Relaxed structures from a DFT study of Te on Ge's site at the 30° Shockley partial in Ge (Fd-3m)

They can include metastable forms and reference structures, such as a clean host or a free molecule. Learned potentials proposed many of the starting structures, and made any amorphous part.

The defect in the dipole's cell (Ge575Te), relaxed in r2SCAN:
576
Lattice="21.4749 -19.7064 0.976 20.3655 19.7064 -0.8394 0 0 16.0607" pbc="T T T"
Ge 12.503 6.937 -0.279
Ge 12.516 9.419 -0.331
Ge 28.763 10.267 -0.292
Ge 17.221 6.144 -0.156
Ge 26.483 6.97 -0.203
Ge 26.467 9.42 -0.199
Ge 14.854 10.234 -0.205
Ge 14.885 12.703 -0.182
Ge 21.929 2.857 -0.055
Ge 17.276 3.686 -0.087
Ge 24.179 6.142 -0.138
Ge 19.541 6.96 -0.13
Ge 19.524 9.418 -0.141
Ge 21.843 10.237 -0.141
Ge 21.855 12.694 -0.109
Ge 17.224 13.515 -0.114
Ge 24.168 13.517 -0.14
Ge 24.209 15.973 -0.07
Ge 17.292 15.976 -0.032
Ge 19.629 16.807 -0.011
Ge 19.739 -0.418 0.086
Ge 15.199 0.406 0.079
Ge 22.037 0.403 0.058
Ge 12.934 -0.427 0.164
Ge 12.971 -2.897 0.292
Ge 26.884 -2.875 0.254
Ge 29.331 -6.953 0.42
Ge 10.748 -6.295 0.458
Ge 31.666 -6.097 0.533
Ge 10.742 -3.889 0.461
Ge 31.673 -3.602 0.456
Ge 8.411 -7.01 0.583
Ge 6.143 -2.893 0.705
Ge 34.046 -2.857 0.895
Ge 6.203 -0.409 0.878
Ge 3.947 0.427 0.976
Ge 41.302 -0.429 1.111
Ge 39.018 0.414 1.17
Ge 4.232 2.884 1.193
Ge 34.298 -0.406 1.344
Ge 6.598 3.686 1.272
Ge 6.647 6.152 1.364
Ge 32.385 2.862 1.503
Ge 34.64 3.784 1.477
Ge 34.598 6.224 1.513
Ge 8.996 6.938 1.582
Ge 29.929 7.039 1.62
Ge 11.347 10.265 1.649
Ge 29.941 9.483 1.688
Ge 9.6 -0.649 1.798
Ge 11.435 2.81 1.758
Ge 13.752 3.669 1.843
Ge 27.67 3.718 1.808
Ge 13.71 6.134 1.754
Ge 27.645 6.172 1.805
Ge 16.037 6.959 1.836
Ge 16.03 9.422 1.816
Ge 25.307 10.235 1.818
Ge 25.314 12.683 1.846
Ge 18.453 2.861 1.943
Ge 25.384 2.856 1.916
Ge 20.763 3.681 1.944
Ge 20.705 6.137 1.887
Ge 23.016 6.959 1.871
Ge 22.998 9.413 1.863
Ge 18.357 10.237 1.864
Ge 18.378 12.698 1.896
Ge 20.703 13.518 1.91
Ge 30.076 -0.424 1.981
Ge 25.541 0.402 2.001
Ge 20.76 15.976 1.988
Ge 23.08 16.808 1.963
Ge 16.284 -0.419 2.139
Ge 23.24 -0.424 2.054
Ge 11.749 0.386 2.145
Ge 18.583 0.408 2.093
Ge 18.774 -16.821 2.184
Ge 21.093 -15.987 2.165
Ge 21.142 -13.529 2.241
Ge 21.063 -3.692 2.202
Ge 16.421 -2.874 2.226
Ge 23.374 -2.878 2.203
Ge 16.544 -12.68 2.301
Ge 23.467 -12.71 2.258
Ge 16.532 -10.23 2.326
Ge 23.482 -10.25 2.288
Ge 18.844 -9.417 2.287
Ge 25.811 -9.437 2.338
Ge 18.815 -6.963 2.275
Ge 25.798 -6.974 2.315
Ge 14.177 -6.159 2.347
Ge 21.128 -6.148 2.262
Ge 14.129 -3.706 2.296
Ge 28.078 -3.69 2.304
Ge 11.9 -9.446 2.448
Ge 28.127 -6.155 2.401
Ge 9.583 -3.005 2.436
Ge 30.401 -2.844 2.397
Ge 32.243 0.575 2.353
Ge 30.493 -10.283 2.51
Ge 11.884 -7.008 2.479
Ge 32.846 -6.956 2.576
Ge 7.254 -6.211 2.612
Ge 7.279 -3.774 2.658
Ge 35.195 -6.169 2.792
Ge 7.575 0.377 2.801
Ge 35.252 -3.702 2.885
Ge 37.618 -2.901 2.963
Ge 2.834 -0.427 2.978
Ge 0.55 0.415 3.039
Ge 37.911 -0.444 3.174
Ge 35.652 0.388 3.274
Ge 7.799 2.826 3.26
Ge 35.723 2.869 3.442
Ge 10.174 6.077 3.625
Ge 33.497 7.049 3.562
Ge 10.169 3.582 3.693
Te 31.093 3.896 3.661
Ge 31.105 6.545 3.689
Ge 12.509 6.936 3.735
Ge 12.516 9.42 3.685
Ge 28.781 10.249 3.733
Ge 26.483 6.984 3.819
Ge 26.471 9.433 3.815
Ge 14.852 10.239 3.813
Ge 14.878 12.711 3.84
Ge 28.63 2.784 3.868
Ge 14.947 2.854 3.893
Ge 17.268 3.679 3.931
Ge 24.238 3.687 3.929
Ge 17.214 6.139 3.861
Ge 24.183 6.141 3.876
Ge 19.535 6.957 3.887
Ge 19.523 9.416 3.873
Ge 21.842 10.238 3.875
Ge 21.861 12.696 3.904
Ge 17.217 13.517 3.909
Ge 24.178 13.518 3.873
Ge 24.229 15.976 3.939
Ge 28.899 0.332 3.99
Ge 21.938 2.859 3.96
Ge 17.278 15.978 3.996
Ge 19.613 16.806 4.012
Ge 19.789 -0.415 4.088
Ge 26.605 -0.436 4.068
Ge 15.072 0.403 4.128
Ge 22.087 0.405 4.062
Ge 22.223 -16.821 4.164
Ge 17.654 -15.979 4.22
Ge 24.559 -15.99 4.186
Ge 17.593 -3.692 4.232
Ge 24.547 -3.705 4.235
Ge 19.895 -2.87 4.201
Ge 12.765 -0.454 4.242
Ge 17.679 -13.523 4.289
Ge 24.62 -13.53 4.268
Ge 19.994 -12.701 4.26
Ge 26.959 -12.719 4.337
Ge 19.996 -10.243 4.291
Ge 15.386 -9.406 4.347
Ge 22.316 -9.43 4.293
Ge 15.351 -6.959 4.342
Ge 22.291 -6.972 4.279
Ge 24.614 -6.162 4.308
Ge 17.657 -6.144 4.286
Ge 12.973 -2.9 4.315
Ge 26.865 -2.885 4.277
Ge 13.08 -10.225 4.429
Ge 26.986 -10.25 4.36
Ge 29.336 -6.955 4.435
Ge 29.325 -9.438 4.489
Ge 10.701 -6.165 4.486
Ge 31.675 -6.104 4.545
Ge 10.684 -3.703 4.494
Ge 31.694 -3.612 4.47
Ge 8.407 -7.01 4.602
Ge 6.186 -2.922 4.71
Ge 6.401 -0.458 4.823
Ge 34.083 -2.875 4.897
Ge 4.099 0.407 4.941
Ge 32.311 0.578 4.921
Ge 41.235 -0.429 5.173
Ge 38.948 0.411 5.249
Ge 4.255 2.875 5.197
Ge 34.478 -0.442 5.26
Ge 6.613 3.677 5.268
Ge 6.657 6.146 5.369
Ge 34.638 3.795 5.47
Ge 34.604 6.231 5.566
Ge 9.002 6.936 5.592
Ge 29.941 9.488 5.742
Ge 11.346 10.266 5.665
Ge 11.403 2.793 5.788
Ge 32.399 2.885 5.754
Ge 13.699 6.122 5.775
Ge 27.635 6.173 5.82
Ge 29.923 7.047 5.787
Ge 16.028 9.416 5.829
Ge 25.305 10.232 5.838
Ge 30.253 -0.401 5.933
Ge 13.734 3.652 5.864
Ge 27.658 3.723 5.919
Ge 20.708 6.138 5.9
Ge 16.03 6.951 5.853
Ge 23.018 6.958 5.886
Ge 22.997 9.412 5.876
Ge 18.357 10.232 5.879
Ge 18.383 12.693 5.908
Ge 25.308 12.679 5.868
Ge 20.708 13.517 5.922
Ge 18.458 2.862 5.955
Ge 25.375 2.855 5.953
Ge 20.766 3.682 5.959
Ge 20.768 15.975 5.996
Ge 23.091 16.809 5.969
Ge 16.322 -0.42 6.104
Ge 23.212 -0.426 6.105
Ge 18.611 0.409 6.075
Ge 25.503 0.401 6.083
Ge 18.763 -16.823 6.213
Ge 21.085 -15.986 6.188
Ge 21.059 -3.694 6.221
Ge 16.426 -2.875 6.233
Ge 23.369 -2.879 6.225
Ge 21.137 -13.528 6.261
Ge 16.549 -12.676 6.313
Ge 23.462 -12.705 6.277
Ge 16.533 -10.227 6.347
Ge 23.482 -10.245 6.304
Ge 18.845 -9.416 6.305
Ge 18.813 -6.962 6.297
Ge 25.806 -6.967 6.331
Ge 21.125 -6.149 6.282
Ge 14.135 -3.709 6.317
Ge 28.099 -3.674 6.318
Ge 11.577 0.361 6.269
Ge 11.902 -9.449 6.448
Ge 25.813 -9.432 6.356
Ge 11.889 -7.013 6.444
Ge 14.183 -6.161 6.357
Ge 28.139 -6.144 6.412
Ge 30.436 -2.832 6.404
Ge 30.495 -10.285 6.524
Ge 32.841 -6.955 6.598
Ge 7.246 -6.217 6.635
Ge 9.549 -2.994 6.586
Ge 7.256 -3.782 6.706
Ge 35.186 -6.164 6.819
Ge 35.238 -3.694 6.924
Ge 2.903 -0.425 6.934
Ge 7.389 0.414 6.926
Ge 37.595 -2.892 6.991
Ge 0.617 0.415 7.009
Ge 37.753 -0.424 7.241
Ge 9.529 -0.643 7.261
Ge 7.763 2.847 7.294
Ge 35.451 0.443 7.366
Ge 35.673 2.908 7.483
Ge 10.165 6.081 7.645
Ge 33.442 7.03 7.592
Ge 10.15 3.589 7.716
Ge 31.125 3.722 7.734
Ge 31.153 6.182 7.711
Ge 12.516 9.419 7.7
Ge 12.503 6.937 7.752
Ge 26.481 6.971 7.847
Ge 26.467 9.42 7.833
Ge 14.854 10.234 7.826
Ge 28.763 10.267 7.759
Ge 14.886 12.703 7.85
Ge 14.963 2.854 7.905
Ge 28.851 2.875 7.884
Ge 17.276 3.686 7.944
Ge 17.221 6.144 7.875
Ge 24.178 6.141 7.895
Ge 19.541 6.96 7.903
Ge 19.524 9.418 7.889
Ge 21.843 10.236 7.891
Ge 21.855 12.694 7.922
Ge 17.224 13.516 7.916
Ge 24.168 13.517 7.892
Ge 29.06 0.432 7.951
Ge 21.927 2.857 7.98
Ge 24.226 3.688 7.958
Ge 17.292 15.977 8.001
Ge 24.209 15.973 7.96
Ge 19.628 16.808 8.02
Ge 19.739 -0.419 8.117
Ge 26.753 -0.425 8.056
Ge 15.199 0.406 8.11
Ge 22.037 0.402 8.093
Ge 22.238 -16.821 8.172
Ge 17.629 -15.98 8.241
Ge 24.573 -15.992 8.19
Ge 17.584 -3.691 8.25
Ge 24.561 -3.694 8.248
Ge 19.886 -2.872 8.219
Ge 12.934 -0.427 8.194
Ge 17.669 -13.522 8.312
Ge 24.627 -13.532 8.276
Ge 19.987 -12.702 8.278
Ge 26.966 -12.726 8.347
Ge 19.998 -10.244 8.308
Ge 22.318 -9.427 8.31
Ge 22.299 -6.968 8.294
Ge 24.622 -6.154 8.322
Ge 17.643 -6.146 8.304
Ge 12.971 -2.897 8.323
Ge 26.885 -2.876 8.288
Ge 26.988 -10.255 8.373
Ge 15.369 -9.421 8.366
Ge 15.337 -6.971 8.362
Ge 13.057 -10.23 8.45
Ge 29.325 -9.438 8.503
Ge 29.331 -6.955 8.453
Ge 10.748 -6.295 8.493
Ge 10.742 -3.889 8.492
Ge 31.678 -3.606 8.498
Ge 8.411 -7.01 8.616
Ge 31.667 -6.099 8.566
Ge 6.143 -2.893 8.736
Ge 34.046 -2.847 8.93
Ge 6.203 -0.41 8.908
Ge 3.947 0.427 9.007
Ge 41.3 -0.428 9.142
Ge 39.016 0.415 9.204
Ge 4.233 2.884 9.223
Ge 6.599 3.685 9.303
Ge 34.272 -0.396 9.384
Ge 6.648 6.151 9.394
Ge 34.569 3.775 9.524
Ge 34.595 6.212 9.573
Ge 8.996 6.938 9.612
Ge 29.947 7.022 9.709
Ge 29.945 9.461 9.727
Ge 11.348 10.265 9.68
Ge 9.6 -0.649 9.828
Ge 11.435 2.809 9.788
Ge 32.271 2.99 9.756
Ge 13.71 6.134 9.785
Ge 27.661 6.158 9.833
Ge 16.03 9.422 9.846
Ge 13.752 3.669 9.873
Ge 27.695 3.706 9.895
Ge 20.707 6.137 9.918
Ge 16.037 6.959 9.867
Ge 23.019 6.959 9.906
Ge 22.999 9.412 9.894
Ge 18.358 10.238 9.895
Ge 25.309 10.232 9.853
Ge 18.378 12.698 9.926
Ge 25.314 12.681 9.877
Ge 20.703 13.518 9.941
Ge 30.09 -0.407 10.038
Ge 25.544 0.406 10.043
Ge 18.452 2.861 9.975
Ge 25.407 2.861 9.955
Ge 20.762 3.681 9.979
Ge 20.76 15.977 10.018
Ge 23.08 16.807 9.994
Ge 23.245 -0.423 10.086
Ge 18.583 0.408 10.124
Ge 18.771 -16.821 10.219
Ge 21.092 -15.987 10.195
Ge 21.065 -3.692 10.233
Ge 23.376 -2.876 10.236
Ge 16.284 -0.419 10.17
Ge 11.749 0.385 10.176
Ge 21.143 -13.529 10.272
Ge 16.534 -12.681 10.335
Ge 23.468 -12.71 10.288
Ge 23.483 -10.249 10.319
Ge 18.842 -9.417 10.318
Ge 18.815 -6.963 10.307
Ge 25.8 -6.973 10.347
Ge 21.128 -6.147 10.294
Ge 14.128 -3.707 10.327
Ge 28.084 -3.687 10.339
Ge 16.42 -2.874 10.257
Ge 16.531 -10.232 10.361
Ge 25.811 -9.437 10.369
Ge 14.175 -6.16 10.379
Ge 28.128 -6.152 10.432
Ge 30.403 -2.831 10.428
Ge 32.241 0.629 10.377
Ge 30.494 -10.284 10.54
Ge 11.897 -9.45 10.489
Ge 11.884 -7.012 10.512
Ge 9.582 -3.005 10.467
Ge 32.847 -6.957 10.608
Ge 7.254 -6.212 10.646
Ge 7.279 -3.774 10.689
Ge 35.195 -6.168 10.823
Ge 7.574 0.377 10.831
Ge 35.252 -3.701 10.916
Ge 37.617 -2.899 10.994
Ge 2.834 -0.428 11.008
Ge 0.55 0.415 11.069
Ge 37.902 -0.441 11.205
Ge 35.646 0.397 11.302
Ge 7.8 2.826 11.291
Ge 35.708 2.881 11.471
Ge 33.431 7.021 11.594
Ge 10.169 3.582 11.723
Ge 31.087 3.89 11.71
Ge 10.174 6.077 11.655
Ge 31.097 6.295 11.718
Ge 12.517 9.419 11.716
Ge 12.509 6.936 11.765
Ge 26.496 6.974 11.849
Ge 26.476 9.424 11.846
Ge 14.852 10.239 11.843
Ge 28.784 10.243 11.764
Ge 14.947 2.854 11.924
Ge 28.865 2.883 11.887
Ge 17.214 6.139 11.892
Ge 24.193 6.139 11.907
Ge 19.536 6.958 11.918
Ge 19.524 9.417 11.903
Ge 21.842 10.238 11.905
Ge 14.878 12.711 11.869
Ge 21.861 12.696 11.934
Ge 17.217 13.517 11.939
Ge 24.178 13.517 11.903
Ge 28.898 0.414 12.013
Ge 21.943 2.859 11.991
Ge 17.267 3.679 11.962
Ge 24.243 3.685 11.96
Ge 17.278 15.978 12.024
Ge 24.23 15.975 11.97
Ge 19.613 16.807 12.042
Ge 19.79 -0.416 12.119
Ge 26.634 -0.422 12.099
Ge 22.088 0.406 12.093
Ge 22.224 -16.821 12.192
Ge 17.641 -15.979 12.249
Ge 24.56 -15.99 12.216
Ge 19.894 -2.87 12.231
Ge 15.072 0.402 12.159
Ge 17.679 -13.523 12.319
Ge 24.621 -13.53 12.298
Ge 19.993 -12.7 12.29
Ge 19.997 -10.243 12.321
Ge 22.316 -9.428 12.323
Ge 22.294 -6.97 12.31
Ge 24.615 -6.158 12.338
Ge 17.653 -6.147 12.316
Ge 17.593 -3.694 12.262
Ge 24.555 -3.7 12.266
Ge 12.972 -2.9 12.345
Ge 26.87 -2.87 12.305
Ge 12.765 -0.455 12.273
Ge 26.959 -12.718 12.368
Ge 26.987 -10.249 12.39
Ge 15.372 -9.416 12.378
Ge 15.348 -6.967 12.373
Ge 13.073 -10.256 12.46
Ge 29.325 -9.437 12.519
Ge 29.337 -6.954 12.465
Ge 10.7 -6.166 12.516
Ge 10.684 -3.704 12.525
Ge 31.694 -3.608 12.498
Ge 8.408 -7.016 12.632
Ge 31.675 -6.1 12.575
Ge 6.186 -2.922 12.741
Ge 34.081 -2.866 12.923
Ge 6.401 -0.458 12.853
Ge 32.313 0.623 12.944
Ge 4.099 0.407 12.971
Ge 41.234 -0.429 13.203
Ge 4.255 2.876 13.227
Ge 34.456 -0.431 13.279
Ge 38.949 0.412 13.275
Ge 6.613 3.677 13.298
Ge 6.657 6.146 13.399
Ge 34.594 3.784 13.496
Ge 32.305 2.981 13.593
Ge 34.604 6.219 13.566
Ge 9.002 6.936 13.622
Ge 11.346 10.267 13.695
Ge 11.403 2.792 13.818
Ge 13.699 6.122 13.805
Ge 27.656 6.161 13.85
Ge 29.944 7.026 13.757
Ge 29.945 9.463 13.765
Ge 30.261 -0.383 13.929
Ge 13.734 3.651 13.895
Ge 27.69 3.709 13.884
Ge 20.71 6.138 13.929
Ge 16.03 6.951 13.883
Ge 23.021 6.958 13.912
Ge 16.028 9.416 13.86
Ge 22.998 9.411 13.906
Ge 18.357 10.232 13.909
Ge 25.307 10.229 13.864
Ge 18.384 12.693 13.938
Ge 25.308 12.677 13.898
Ge 18.458 2.862 13.985
Ge 25.403 2.862 13.974
Ge 20.766 3.683 13.986
Ge 20.709 13.517 13.952
Ge 20.769 15.975 14.025
Ge 23.091 16.809 13.999
Ge 16.322 -0.421 14.134
Ge 23.217 -0.423 14.134
Ge 18.611 0.409 14.104
Ge 25.507 0.408 14.102
Ge 18.765 -16.822 14.235
Ge 21.087 -15.986 14.215
Ge 21.138 -13.527 14.29
Ge 16.541 -12.676 14.34
Ge 23.463 -12.704 14.307
Ge 23.483 -10.243 14.334
Ge 18.843 -9.415 14.334
Ge 18.813 -6.962 14.326
Ge 21.125 -6.148 14.312
Ge 14.135 -3.711 14.347
Ge 21.061 -3.693 14.251
Ge 28.101 -3.668 14.344
Ge 16.426 -2.875 14.262
Ge 23.37 -2.877 14.253
Ge 11.577 0.361 14.299
Ge 16.533 -10.229 14.372
Ge 25.814 -9.43 14.385
Ge 25.807 -6.964 14.36
Ge 14.181 -6.163 14.386
Ge 28.139 -6.139 14.44
Ge 30.434 -2.813 14.424
Ge 11.897 -9.454 14.468
Ge 11.889 -7.018 14.473
Ge 30.495 -10.285 14.554
Ge 32.84 -6.955 14.626
Ge 9.549 -2.994 14.616
Ge 7.246 -6.218 14.662
Ge 7.256 -3.782 14.736
Ge 35.185 -6.164 14.848
Ge 35.237 -3.694 14.945
Ge 37.595 -2.893 15.019
Ge 2.903 -0.425 14.965
Ge 0.617 0.415 15.038
Ge 7.389 0.414 14.957
Ge 9.529 -0.643 15.292
Ge 37.755 -0.424 15.269
Ge 7.763 2.847 15.325
Ge 35.453 0.443 15.376
Ge 35.687 2.907 15.471
Ge 33.444 7.03 15.591
Ge 10.15 3.589 15.746
Ge 31.127 3.719 15.652
Ge 10.165 6.081 15.675
Ge 31.155 6.18 15.707
Ge 14.963 2.853 15.935
Ge 28.855 2.876 15.88
Ge 29.063 0.433 15.95
Ge 24.227 3.689 15.966
Ge 26.755 -0.423 16.076
Ge 22.237 -16.82 16.201
Ge 24.573 -15.992 16.22
Ge 19.886 -2.872 16.247
Ge 17.639 -15.98 16.264
Ge 17.671 -13.521 16.332
Ge 24.627 -13.531 16.306
Ge 19.988 -12.701 16.307
Ge 19.999 -10.243 16.335
Ge 22.318 -9.426 16.339
Ge 22.299 -6.967 16.323
Ge 17.643 -6.146 16.333
Ge 17.584 -3.691 16.279
Ge 24.561 -3.694 16.276
Ge 26.967 -12.726 16.377
Ge 26.988 -10.254 16.403
Ge 15.369 -9.421 16.392
Ge 15.337 -6.971 16.39
Ge 24.622 -6.153 16.351
Ge 13.057 -10.231 16.471
Ge 29.325 -9.437 16.533
